First-principles data

Formula & Symmetry & Case & Functional & Remark & Result \\
\hline
YAsP4 & P21/m & (10-1) surface & the study of adsorption in HSE06+D4 (starting from r²SCAN+rVV10's structures) & - & S adsorption energy (HSE06+D4) -0.48 eV \\
silver gallium aluminum sulfide Ag2GaAlS4 & I-4 & (1 0 0) surface plane & r2SCAN & - & surface energy γ 0.80 J/m2 \\
HfWRe intermetallic & Imma & (1 0 0) surface plane & r2SCAN & - & surface energy γ 3.26 J/m2 \\
Sb4(CO4)(PO4)3 & Cm & - & vdW-DF-cx & - & E_form -1.68 eV/atom \\
scandium hafnium oxide Sc4Hf3O12 & P-1 & interstitial fluorine atom & the study of a defect (r²SCAN, against HSE06's band edges) & - & defect formation energy for a midgap Fermi level, minimized over the allowed atomic chemical potentials 0.32 eV; E_f(F_i) at E_F = E_VBM + E_g/2 with μ_F at its elemental value -2.82 eV \\
TmPd15In4 intermetallic & P4/mmm & - & r2SCAN & - & mean atomic volume 16.1 Å3/atom \\
yttrium cadmium sulfide Y4CdS2 & Cmcm & - & r²SCAN+rVV10 & - & ρ_calc 5.09 g/cm³; formation energy ΔE_cp relative to the most competing phases 2 meV per atom; E_coh 5.01 eV/atom; DOS at the Fermi level 0.69 per eV per atom \\
lanthanum nickel silicide La3NiSi3 & Imm2 & - & r2SCAN & the magnetic order is undecided & net magnetic moment μ 0.08 Bohr magnetons per atom \\
Ca2NF & R-3m & (0001) surface & r2SCAN & - & IP 3.55 eV \\
bismuth indium telluride BiInTe2 & R3m & - & PBEsol & - & Wulff-shape surface energy Σγ_hkl A_hkl/ΣA_hkl 0.273 J/m2; ECS flatness 1.32; degree of elongation of the equilibrium particle shape 1; Wadell sphericity of the Wulff polyhedron 0.92; formation energy at a particle size of 5 nm -0.120 eV/atom \\
10H-SiC & P3m1 & - & the study of doping limits (r²SCAN, against HSE06's band edges) & - & n-type doping limit below the CBM -1.56 eV; VBM-referenced Fermi energy at the hole-doping limit -0.66 eV \\
calcium yttrium telluride CaY2Te4 & P2/m & (1 1 1) surface plane & r2SCAN & - & IP 5.24 eV \\
yttrium aluminum molybdenum oxide Y16Al15MoO48 & P-1 & - & r²SCAN0 & - & ρ_calc 5.50 g/cm³; formation energy ΔE_cp relative to the most competing phases 10 meV per atom \\
scandium iridium silicide Sc2Ir3Si4 & Cmce & - & r2SCAN & - & mean atomic volume 15.2 Å3/atom \\
FeCo2Sn3 intermetallic & Pmma & (0 1 0) surface plane & RPBE & - & RPBE ΔE_ads(*H) -0.48 eV; *OH adsorption energy ΔE from RPBE -0.12 eV; E_ads(H) − E_ads(OH) (RPBE) -0.37 eV \\
CuGe15Te8Se8 & P1 & - & r2SCAN & - & bulk elastic modulus 28 GPa \\
strontium beryllium oxide SrBe3O4 & P-62c & - & r2SCAN & - & ρ_calc 3.65 g/cm³; formation energy ΔE_cp relative to the most competing phases -10 meV per atom; E_coh 6.06 eV/atom \\
TiW7 intermetallic & Im-3m & (1 1 0) surface plane & the study of adsorption in HSE06 (starting from r²SCAN's structures) & - & ΔE_ads(CO) at the HSE06 level -2.595 eV \\
In31MoTe16Se32 & Cm & (110) surface & r²SCAN+rVV10 & may be polar & surface energy γ 0.47 J/m2 \\
silver magnesium titanium oxide AgMg4Ti5O16 & P1 & (0 1 0) surface plane & r2SCAN & - & surface energy γ 1.05 J/m2 \\
palladium boride Pd3B & Pnma & - & r2SCAN & - & E_form -0.27 eV/atom \\
Ag8Ga8TeSe7S8 & P1 & (11-1) surface & r2SCAN & - & surface energy γ 0.39 J/m2 \\
(1 1 2) BeCN2 surface & I-4m2 & - & r2SCAN & - & surface energy γ 0.64 J/m2 \\
strontium gallium phosphide SrGaP & Pnma & - & r2SCAN & - & elastic shear modulus 34 GPa; tensile modulus 83 GPa \\